First-principles data

SrMnV2O8 [P21/m] was studied in PBE+U, where its E$_{form}$ equals -2.29 eV atom⁻¹.

Within r²SCAN+rVV10, MoReSSe3 [P3m1] (remark: doubtful: it includes the strain energy of another functional's geometry) is found to have an E$_{form}$ of -0.49 eV atom⁻¹.

Within GGA-PBEsol, HgZnTe2 [P-4m2] is found to have an E$_{form}$ of -0.26 eV atom⁻¹.

Within r²SCAN, ReSSe [No. 187] (remark: doubtful: it includes the strain energy of another functional's geometry) is found to have an E$_{form}$ of -0.22 eV atom⁻¹.

Within GGA-PBE, Ge$_{2}$Y$_{2}$Te$_{5}$ [No. 164] (remark: doubtful: it includes the strain energy of another functional's geometry) is found to have an E$_{form}$ of -0.77 eV atom⁻¹.

Pb$_{5}$C$_{4}$Ge [No. 160] was studied in r²SCAN (remark: doubtful: it includes the strain energy of another functional's geometry), where its E$_{form}$ equals 1.25 eV atom⁻¹.

LaSr$_{4}$ [No. 166] was studied in r²SCAN, where its E$_{form}$ equals 0.09 eV atom⁻¹.

ordered GeMgSe$_{0.5}$Te$_{1.5}$ [No. 123] was studied in PET-OMat-S (machine-learned potential), where its E$_{form}$ equals -0.50 eV atom⁻¹.

Within r²SCAN, SnPbSeTe [No. 160] (remark: doubtful: it includes the strain energy of another functional's geometry) is found to have an E$_{form}$ of -0.45 eV atom⁻¹.

Within PET-OMAD-S (machine-learned potential), TaRu [R-3m] is found to have an E$_{form}$ of -0.06 eV atom⁻¹.

Within LDA, CuSn$_{2}$SbF$_{8}$ [No. 99] is found to have an E$_{form}$ of -1.99 eV atom⁻¹.

Within GGA-PBE, TaCu [No. 129] is found to have an E$_{form}$ of 0.15 eV atom⁻¹.

MgCo$_{6}$Si$_{6}$ [No. 191] was studied in GGA-PBEsol, where its E$_{form}$ equals -0.57 eV atom⁻¹.

Within GGA-PBE, ordered Ta$_{0.8}$Nb$_{0.2}$C [No. 139] is found to have an E$_{form}$ of -0.64 eV atom⁻¹.

ordered Sn$_{0.25}$Ge$_{0.75}$Se$_{0.5}$Te$_{0.5}$ [No. 6] was studied in r²SCAN+rVV10 (remark: doubtful: it includes the strain energy of another functional's geometry), where its E$_{form}$ equals -0.16 eV atom⁻¹.

Sr$_{2}$CuCrO$_{4}$ [No. 123] was studied in GGA-PBEsol (remark: not the ground state), where its E$_{form}$ equals -2.01 eV atom⁻¹.